Computed values

crystal & space group & case & method & remark & result \\
\hline
a-InZnO (In:Zn = 5:1) & - & O atom (bonded to 4 In at 2.08 to 2.27 Å), quenched structure 5, no defects & r2SCAN with semicore states & such values missed their lab check; a learned potential made the glass; the sign means little, as η is near 1 & NQCC C_Q for ¹⁷O -2.60 MHz \\
aqueous-phase scission of the indium–nitrogen bond in In(NH$_2$)$_2$(NH$_3$)-NHIn(NH$_2$)$_2$(NH$_3$) (a molecular model for InN) by the HF$_2$⁻ ion & - & 3 additional explicit H₂O, etchant at 1 mol L⁻¹, path starting with binding of the new group at the metal center & B3LYP-D4/C-PCM & this method missed its lab check; the metal has fewer neighbors than in many solids, so may react far more easily than its film; the metal may hold too few waters; ωB97M-V's barriers on metals are below measured ones; forms with a further bridge, which can be much lower, were left out & free-energy increase ΔG at 25 °C between the two states identified by ωB97M-V as setting the barrier 51.8 kJ mol⁻¹ \\
A-lanthanum(III) oxide & - & zirconium replacing lanthanum adjacent to fluorine replacing oxygen, charge +1, spin 1/2, on the O site with 6 La at a mean 2.73 Å, about C1 symmetry, nucleus: Zr with 5 O at 2.06 to 2.16 Å, part of the defect and with the most spin & DD-PBE0 on HSE06 geometries & not checked against measurements & ⁹¹Zr nuclear quadrupole coupling constant (NQCC) -68.8 MHz \\
β-Si$_3$N$_4$(0001) surface terminated with 6.0 NH$_2$ and 6.0 NH per nm² & - & band of the C-C stretch of CH3 bonded to C (mixed with the wag of CH2 bonded to C and Si; one mode per cell) at the reacting site after the step N-H* + Si(nPr)(OMe)3 → N-Si(nPr)(OMe)2* + MeOH, simulation cell of 1.5 nm² & r2SCAN+rVV10 & the product may have lower forms & mean internuclear distance r of the bonds taking part in the stretch 1.524 Å; axial component of the bond's Cartesian interatomic force constant 18.3 eV/Å²; contribution of the assigned motion to the band 63 % \\
SiI$_3$OH* → SiI$_3$* + OH* on the Si-terminated (10-11) surface of hexagonal MoSi$_2$ & - & - & r2SCAN+rVV10//rev-vdW-DF2 & not checked against measurements; the surface itself rearranges; an adsorbate has partly split & ΔE of reaction with adsorbates at infinite separation -1.25 eV \\
HfZrO$_4$ (hafnium zirconate) & Pc & oxygen monovacancy adjacent to gallium replacing hafnium, polar orthorhombic, layer-by-layer Hf/Zr ordering on (001), defect charge -3, O site (nearest neighbors: 2 Hf at 2.04–2.14 Å, 1 Zr at 2.17 Å) & r2SCAN & - & Bader charge of one Zr atom 3.9 Å from the defect center 2.64 e; Bader charge of one Hf atom 4.0 Å from the defect center 2.65 e \\
product complex of the gas-phase protolysis Cu(dmap)2 + HCOOH → Cu(HCOO)(dmap) + Hdmap & - & doublet; Hdmap: 1-dimethylamino-2-propanol, dmap: 1-dimethylamino-2-propoxide & ωB97X-D3(BJ) & - & entropy difference ΔS vs. free reactants (298 K, 1 bar) -180.9 J/(mol K); Hirshfeld partial charge summed over the first reactant's atoms 0.32 e; α minus β electron population on the first reactant's atoms 0.95 \\
layered hexagonal (held flat) AlN with Mg on 16.7% of the cation sites and Hf on 16.7% of the cation sites & - & clamped to the wurtzite phase's (0001) plane at -3% biaxial strain, one quasi-random Al32Mg8Hf8N48 cell & HSE06 on r2SCAN+rVV10 geometries & this method missed its lab check & computed band gap (counting any defect levels) 2.3 eV \\
dissociation of adsorbed Si$_2$H$_6$ into 2 adsorbed SiH$_3$ on Ru(10-15) at an O precoverage of 8.9 nm⁻² & - & A = 1.35 nm² & rev-vdW-DF2 & the layer rearranges into a higher form than its reference, and a lower one may exist; the search may have missed a lower arrangement of the layer & stretched Si–Si distance of the dissociating bond in the transition state 2.46 Å; TS imaginary mode frequency with a frozen slab (absolute value) 170 cm^-1; net QTAIM charge on the adsorbate in the transition state 0.53 e; ΔZPE‡ (forward) -0.03 eV \\
zinc-blende boron monophosphide & - & strontium replacing boron & HSE06 & not checked against measurements & highest stable charge state 1 e; q$_{min}$ (lowest stable charge state) -1 e \\
hydroxyl-covered anatase TiO$_2$(001) with a terminal OH density of 4.7 × 10¹⁴ cm⁻² & - & Ti atom (in C2H8NOTi; bonded to O and N, and to 2 O of the surface) of the adsorbed product of the step (O)2Ti(NMe2)2* + H2O → (O)2Ti(NMe2)(OH)* + HNMe2 (earlier: Ti(NMe2)4 binds at O-H and loses NMe2 as HNMe2, then the grafted group loses NMe2 as HNMe2 to another O-H), at a coverage of 0.78/nm² & r2SCAN ΔSCF on r2SCAN+rVV10 geometries & its lab check passed, but had no case like this; the real surface's full reconstruction is left out; one NMe2 had taken a further hydrogen beforehand, which the equation doesn't show; its calibration, in a metal, may not carry over; the product may have lower forms; less sure, as electrons probably drifted into a level that the hole pulls down; less sure for a transition metal in a compound & Ti 2p3/2 core ionization energy (relative to the vacuum level of the surface with no adsorbate, calibrated using one experimental peak) 463.27 eV \\
monoclinic gallia & - & calcium replacing gallium adjacent to beryllium replacing gallium, charge -1, spin 1/2, on the Ga site with 4 O at a mean 1.84 Å and the Ga site with 6 O at a mean 2.00 Å, about C1 symmetry, nucleus: Ga with 6 O at 1.92 to 2.08 Å, 4.0 Å from the atom with the most spin & r2SCAN on HSE06 geometries & the isotropic part lacks core polarization; in a test radical the isotropic part was over 25% off the all-electron value & gallium-69 contact hyperfine constant -16.3 MHz; axial hyperfine coupling constant b of ⁶⁹Ga (with A∥ = a + 2b) 0.84 MHz \\